DFT results

YCu5Zn7 (Imm2) by DFT (r2SCAN) => reflectivity at 450 nm 54 %, reflectivity at 550 nm 69 %, reflectivity at 633 nm 73 %, reflectivity at 650 nm 73 %
Pt₂Ca₃Sr₂ (C2/m, monoclinic) by DFT (r2SCAN) => reflectivity at 450 nm 39 %, reflectivity at 550 nm 60 %, reflectivity at 633 nm 58 %, reflectivity at 650 nm 59 %
Ga₄Pt₂Sc₃ (C2/m, monoclinic) by DFT (r2SCAN) => reflectivity at 450 nm 47 %, reflectivity at 550 nm 51 %, reflectivity at 633 nm 53 %, reflectivity at 650 nm 54 %
Au2InGaSe4 (I-4) by r2SCAN+rVV10 => reflectivity at 450 nm 28 %, reflectivity at 550 nm 30 %, reflectivity at 633 nm 36 %, reflectivity at 650 nm 36 %
PtRh₆Ru (P4/mmm, tetragonal) by DFT (r2SCAN) => reflectivity at 450 nm 77 %, reflectivity at 550 nm 81 %, reflectivity at 633 nm 82 %, reflectivity at 650 nm 82 %
GaCo₂Zr₂ (Immm, orthorhombic) by DFT (r2SCAN) => reflectivity at 450 nm 54 %, reflectivity at 550 nm 52 %, reflectivity at 633 nm 55 %, reflectivity at 650 nm 56 %
InMg₄ (I4/m, tetragonal) by DFT (r2SCAN) => reflectivity at 450 nm 88 %, reflectivity at 550 nm 88 %, reflectivity at 633 nm 88 %, reflectivity at 650 nm 88 %
Ti2Co2Ga (P4/mbm) by DFT (r2SCAN) => reflectivity at 450 nm 57 %, reflectivity at 550 nm 58 %, reflectivity at 633 nm 56 %, reflectivity at 650 nm 56 %